DFT results

SiGe3O8 (Immm), pressurized to 6 GPa by PBEsol → effective mass of electrons 0.30 m₀
Mg2SnGeO6 (R3) by PBE → effective mass of electrons 0.30 m₀
MgTe (P63mc), pressurized to 1.5 GPa by PBE → effective mass of electrons 0.18 m₀
BaSnHf2O6 (P4/mmm) by PBE (remark: doubtful) → effective mass of electrons 0.84 m₀
SrMgFeH6 (F-43m) by WC → effective mass of electrons 0.87 m₀
HfPtSe4 (P2/m) by vdW-DF2 (remark: doubtful: the gap is so narrow that the bands may be inverted) → effective mass of electrons 0.31 m₀
InAuS3 (C2/c), biaxial ε_∥ = -2.4%, (100) plane by PBE → effective mass of electrons 0.54 m₀
Y3TaO7 (Cmmm), constrained to the La3TaO7 lattice by vdW-DF-cx (remark: doubtful) → effective mass of electrons 0.68 m₀
Mo2S3Se (P3m1) by LDA (VWN) → effective mass of electrons 0.66 m₀
SrPbTi2O6 (P4/mmm), pressurized to 12 GPa by PBE (remark: doubtful) → effective mass of electrons 0.62 m₀
Cs3MgBr5 (I4/mcm) by TPSS → effective mass of electrons 0.36 m₀
TiRuO3 (R3c), pressurized to 5 GPa by PBEsol → effective mass of electrons 0.77 m₀